We ran PBE+D3(BJ) on ordered Hf0.5Ti0.5S0.5Se1.5 (P3m1, No. 156) and found that its volume is 21.7 Å³ per atom.